{"formula": "CsKAuSb", "sg": "P21/m", "xc": "r2SCAN+rVV10", "bulk-to-shear modulus ratio": 2.42, "longitudinal acoustic velocity [km/s]": 2.35, "sound velocity vT (shear mode) [km/s]": 1.21, "mean acoustic wave velocity [km/s]": 1.36, "Debye characteristic temperature [K]": 121, "κph,min [W/(m·K)]": 0.24}
{"formula": "H5Li4Tc", "sg": "I4/m", "xc": "r²SCAN", "bulk-to-shear modulus ratio": 1.42, "longitudinal acoustic velocity [km/s]": 6.19, "sound velocity vT (shear mode) [km/s]": 3.73, "mean acoustic wave velocity [km/s]": 4.13, "Debye characteristic temperature [K]": 613, "κph,min [W/(m·K)]": 1.9}
{"formula": "Ge4Pd3RhY2", "sg": "P-4m2", "xc": "r²SCAN", "remark": "metallic, and in good metals electrons carry most of the heat", "bulk-to-shear modulus ratio": 3.88, "longitudinal acoustic velocity [km/s]": 4.65, "sound velocity vT (shear mode) [km/s]": 2.04, "mean acoustic wave velocity [km/s]": 2.30, "Debye characteristic temperature [K]": 261, "κph,min [W/(m·K)]": 0.71}
{"formula": "Cs2KYF6", "sg": "Fm-3m", "xc": "r²SCAN", "bulk-to-shear modulus ratio": 2.04, "longitudinal acoustic velocity [km/s]": 3.76, "sound velocity vT (shear mode) [km/s]": 2.05, "mean acoustic wave velocity [km/s]": 2.29, "Debye characteristic temperature [K]": 247, "κph,min [W/(m·K)]": 0.57}
{"formula": "AuMnTi2", "sg": "P4/mmm", "xc": "r²SCAN", "remark": "metallic, and in good metals electrons carry most of the heat", "bulk-to-shear modulus ratio": 2.21, "longitudinal acoustic velocity [km/s]": 4.59, "sound velocity vT (shear mode) [km/s]": 2.44, "mean acoustic wave velocity [km/s]": 2.72, "Debye characteristic temperature [K]": 320, "κph,min [W/(m·K)]": 0.82}
{"formula": "CrMg3Rh4", "sg": "P4/mmm", "xc": "r²SCAN", "remark": "metallic, and in good metals electrons carry most of the heat", "bulk-to-shear modulus ratio": 1.96, "longitudinal acoustic velocity [km/s]": 5.55, "sound velocity vT (shear mode) [km/s]": 3.06, "mean acoustic wave velocity [km/s]": 3.41, "Debye characteristic temperature [K]": 417, "κph,min [W/(m·K)]": 1.1}
{"formula": "Ge3LaTi", "sg": "P63/mmc", "xc": "r²SCAN", "remark": "metallic, and in good metals electrons carry most of the heat", "bulk-to-shear modulus ratio": 1.44, "longitudinal acoustic velocity [km/s]": 5.32, "sound velocity vT (shear mode) [km/s]": 3.19, "mean acoustic wave velocity [km/s]": 3.53, "Debye characteristic temperature [K]": 385, "κph,min [W/(m·K)]": 0.87}
{"formula": "β-RuP4", "sg": "P-1", "xc": "r²SCAN", "bulk-to-shear modulus ratio": 1.35, "longitudinal acoustic velocity [km/s]": 8.07, "sound velocity vT (shear mode) [km/s]": 4.93, "mean acoustic wave velocity [km/s]": 5.44, "Debye characteristic temperature [K]": 648, "κph,min [W/(m·K)]": 1.6}
{"formula": "Pd2RhZr3", "sg": "Cmmm", "xc": "r²SCAN", "remark": "metallic, and in good metals electrons carry most of the heat", "bulk-to-shear modulus ratio": 8.18, "longitudinal acoustic velocity [km/s]": 4.45, "sound velocity vT (shear mode) [km/s]": 1.44, "mean acoustic wave velocity [km/s]": 1.64, "Debye characteristic temperature [K]": 185, "κph,min [W/(m·K)]": 0.59}
{"formula": "C3H6AgClN4", "sg": "Pnma", "xc": "r2SCAN+rVV10", "bulk-to-shear modulus ratio": 2.19, "longitudinal acoustic velocity [km/s]": 3.46, "sound velocity vT (shear mode) [km/s]": 1.85, "mean acoustic wave velocity [km/s]": 2.06, "Debye characteristic temperature [K]": 279, "κph,min [W/(m·K)]": 0.82}
{"formula": "BiCSnY4", "sg": "Cmcm", "xc": "r²SCAN", "remark": "metallic, and in good metals electrons carry most of the heat", "bulk-to-shear modulus ratio": 1.73, "longitudinal acoustic velocity [km/s]": 4.43, "sound velocity vT (shear mode) [km/s]": 2.53, "mean acoustic wave velocity [km/s]": 2.81, "Debye characteristic temperature [K]": 281, "κph,min [W/(m·K)]": 0.59}
{"formula": "Al2Ga4O9", "sg": "P-3c1", "xc": "r²SCAN", "bulk-to-shear modulus ratio": 2.03, "longitudinal acoustic velocity [km/s]": 8.39, "sound velocity vT (shear mode) [km/s]": 4.57, "mean acoustic wave velocity [km/s]": 5.10, "Debye characteristic temperature [K]": 723, "κph,min [W/(m·K)]": 2.2}